{"formula": "porous OSG (SiCOH) network of composition Si₂₇C₁₈O₄₅H₅₄ with three Si atoms for every two methyl groups", "case": "reaction Si-O + HCl → Si-Cl + H-O of one molecule with one Si-O bond, at a single typical bond 1.61 Å long, where the attacked silicon has 4 Si–O bonds and the leaving oxygen has 2 O–Si bonds 149° apart, ahead of the molecule's arrival", "xc": "r2SCAN+rVV10", "remark": "the glass is a bond-switching model", "Bader effective charge of the Si being attacked [e]": 3.26, "Bader charge of the leaving oxygen [e]": -1.65}
{"formula": "gas-phase dissociative electron attachment e⁻ + Rh(EtCp)(CO)2 → Rh(CO)2⁻ + EtCp", "xc": "ωB97M-V//ωB97X-D3(BJ)", "remark": "not checked against measurements", "thermodynamic energy threshold E_thr at 0 K [eV]": 1.92}
{"formula": "dissociation of adsorbed RuO(C₆H₆) into adsorbed Ru(C₆H₆) and O on Ru(0001)", "xc": "rev-vdW-DF2", "remark": "this method missed its lab check", "energy barrier for the surface reaction from the adsorbed initial state [eV]": 0.29}
{"formula": "gaseous CHF=CF", "case": "name: 1,2-difluorovinyl radical", "xc": "ωB97M-V//ωB97X-D3(BJ)", "energy change of the anion on relaxation from the neutral geometry [eV]": -0.71}
{"formula": "amorphous Ga-Zn oxide (Ga:Zn = 1:5)", "case": "metal with a share of the trapped electrons at an O vacancy (charge 0)", "xc": "DFT (r2SCAN)", "remark": "such values missed their lab check; a learned potential made the glass", "gallium-71 quadrupolar coupling magnitude C_Q averaged across 4 sites where the atom is gallium [MHz]": 14.4, "⁷¹Ga nuclear quadrupole coupling constant C_Q (smallest absolute value, 4 sites with Ga in that position) [MHz]": 9.1, "largest absolute ⁷¹Ga NQCC (C_Q) across 4 sites where that atom is Ga [MHz]": 17.5, "1σ spread in the absolute ⁷¹Ga quadrupole coupling constant C_Q across 4 sites where the atom is Ga [MHz]": 3.7}
{"formula": "B2 on the γ-TiAl(110) surface terminated by Al", "xc": "rev-vdW-DF2", "d_min(B–Ti), adsorbate B to surface Ti [Å]": 2.18, "d_min(B–Al), adsorbate B to surface Al [Å]": 2.21, "d_B–B of the adsorbed species [Å]": 1.69}
{"formula": "InTe", "sg": "Fm-3m", "case": "r2SCAN structure", "xc": "HSE06 + Boltzmann transport with a constant relaxation time", "remark": "the same calculation in r2SCAN missed its lab check on Hall coefficients for a constant mean free path; without dispersion, so weakly bound layers or chains may lie too far apart", "ordinary low-field Hall coefficient R_H at 295 K (negative for electrons) [×10⁻¹⁰ m³/C]": -3.78}
{"formula": "Cl substituting for Co at the coincidence interface of Si-terminated CoSi2(111) with bcc Ta(110)", "case": "in place of cobalt at 0.4 Å from the interface, solute coverage of one atom per 1.22 nm², 5 surface cells matched to 8, twisted by 24.7°, tantalum under 0.5% and -1.5% strain", "xc": "DFT (r2SCAN)", "remark": "not checked against measurements; an idealized interface, with no sites tried inside the Ta; the solute relaxes over 1 Å off that site", "solute segregation energy, referenced to a substitutional site in bulk CoSi₂ (negative values favour segregation) [eV]": 0.17}
{"formula": "amorphous oxide of Ga and Zn in the atomic ratio 1:1", "case": "Ga atom (bonded to 4 O; 2.70 Å from the defect) at an O vacancy (charge +2; the missing O was bonded to 2 Ga and 1 Zn; nearest metals Zn at 2.7 Å, Ga at 2.7 Å, Ga at 3.1 Å, Zn at 3.7 Å and Ga at 3.8 Å)", "xc": "DFT (r2SCAN)", "remark": "such values missed their lab check; a learned potential made the glass; the sign means little, as η is near 1", "NQCC C_Q for Ga-71 [MHz]": 21.4, "quadrupole asymmetry parameter η": 0.96}
{"formula": "clean Si(001)-(2×1) under −3.0% biaxial strain", "case": "reaction SiH2Cl2(g) → SiH2Cl* + Cl* (dissociative adsorption; the two halves go to the two atoms of one dimer) at whichever two nearby dimer atoms give the lowest path (bare Si and bare Si), slab model with a 2.22 nm² lateral cell", "xc": "transition-state theory on HSE06-D3(BJ)//r2SCAN+rVV10", "remark": "r2SCAN+rVV10 missed its lab check on barriers", "log10(rate/s⁻¹) per free site from the gas at 1 Torr, 400 °C": 4.1, "log10(rate/s⁻¹) per free site from the gas at 1 Torr, 600 °C": 3.5, "log10(rate/s⁻¹) per free site from the gas at 1 Torr, 800 °C": 3.1, "log10(rate/s⁻¹) per free site from the gas at 1 Torr, 1000 °C": 2.9, "common logarithm of the rate constant in s⁻¹ for the adsorbed reactant to cross the barrier at 400 °C": 11.0, "common logarithm of the rate constant in s⁻¹ for the adsorbed reactant to cross the barrier at 600 °C": 11.2}
{"formula": "monoclinic HfO2", "sg": "P21/c", "case": "Ta on Hf's site, charge 0, spin 1/2, about C1 symmetry, nucleus: Hf with 7 O at 2.04 to 2.24 Å, 3.42 Å from the atom with the most spin", "xc": "DD-PBE0 on HSE06 geometries", "net spin within the atom's Voronoi cell [electrons]": 0.009}
{"formula": "aluminium", "sg": "Fm3̄m", "case": "Mo substituting for Al at the (111) coherent twin boundary", "xc": "PBEsol on rescaled r2SCAN geometries (VASP)", "remark": "not checked against measurements; the reference site may not be converged", "segregation energy at the site closest to the fault plane (negative = bound) [eV]": -0.039}